First-principles data

Compound, Case, Theory, Remark, Result
amorphous In-Ga-Zn oxide (In:Ga:Zn = 3:2:1), "O atom (bonded to 2 In and 1 Ga at 1.86 to 2.18 Å), defect-free, quenched sample 5", LAK on r²SCAN geometries, such values missed their lab check; a learned potential made the glass, quadrupole coupling C_Q of ¹⁷O 2.61 MHz
a-InGaO (In:Ga = 1:5), "Ga atom (neighbours O at 1.84, 1.85 and 1.89 Å; H at 1.57 Å; nearest metal Ga at 2.95 Å; 1.57 Å from the defect) at an O vacancy holding one H (charge -1; as H on metal; the missing O was bonded to 3 Ga; nearest metals Ga at 1.4 Å, Ga at 1.9 Å, Ga at 2.0 Å, Ga at 3.2 Å and Ga at 3.5 Å)", HSE06 on r²SCAN geometries, "such values missed their lab check; a learned potential made the glass; metals trap two of the electrons, and in HSE06 such forms are almost never as stable as charge +1", quadrupole coupling C_Q of ⁷¹Ga -19.5 MHz; field-gradient asymmetry η 0.60